Calculated properties

V8Au2AlSiB4 [Imm2] was studied in MACE-MPA-0 (machine-learned potential), where its K0 equals 126 GPa.

Nb2Ti5HfN8 [I4/mmm, #139] was studied in DFT (PBEsol), where its K0 equals 304 GPa.

Within DFT (PBEsol), CrAgSrTe3 [P21/m, #11] is found to have a K0 of 42 GPa.

Mo4Co3 [P6/mmm] was studied in HSE03, where its K0 equals 292 GPa.